First-principles data

With DFT-LDA, we obtain for nitinol (P4/nmm) ((001) biaxial strain, ε = +1%) a total density of states (TDOS) at E$_{F}$ of 1.131 states/eV per atom, an average Fermi velocity of 2.231 10⁵ m/s, a strain energy per atom of 1.966 meV/atom and an average in-plane stress (σ$_{xx}$ + σ$_{yy}$)/2 (tensile > 0) of 2.441 GPa.
Calculations on W2GeSi (P-6m2) with PET-MAD-S 1.6 (machine-learned potential) yield a C$_{44}$ of 217.8 GPa, a ν (Hill average) of 0.232, a longitudinal sound speed in the polycrystalline material of 5.680 km s⁻¹, a polycrystalline transverse sound velocity of 3.357 km s⁻¹ and a Debye characteristic temperature from elastic data of 445.1 K.
Calculations on a free-standing 2D crystal of rhodium dioxide (ε$_{biax}$ = -2% in plane) with PET-OMat-S (machine-learned potential) (remark: without LO-TO splitting) yield a highest optical phonon frequency at Γ of 518 1/cm.
Calculations on TaMoS2Se2 (P3m1) with PBE+D3(BJ) yield a formation enthalpy of -0.90 eV per atom.